Computed values

Task: estimate the rev-vdW-DF2 result for atomic Cl adsorbed on the clean RuAl(110) surface (coverage 1.00 per nm²).
Answer: length of the shortest adsorbate-to-surface Cl-Ru bond 2.50 Å

Task: estimate the r2SCAN+rVV10 result for adsorbed Cl atom on the bare (10-10) surface of ruthenium (coverage 1.09 per nm²).
Answer: length of the shortest adsorbate-to-surface Cl-Ru bond 2.39 Å

Task: estimate the RPBE result for atomic Cl adsorbed on bare RuO2(110) (coverage 0.85 per nm²) (remark: the slab's magnetism is unchecked).
Answer: length of the shortest adsorbate-to-surface Cl-Ru bond 2.32 Å